First-principles data

Crystal; Symmetry; Functional; Result
GaH2P3O10·2H2O; P2/c; r2SCAN+rVV10; "average Ga Bader charge 2.14 e; average H Bader charge 0.65 e; average P Bader charge 3.90 e; average O Bader charge -1.48 e"
MgV4O8; Cm; r2SCAN+U; "average Mg Bader charge 1.76 e; average V Bader charge 2.07 e; average O Bader charge -1.25 e"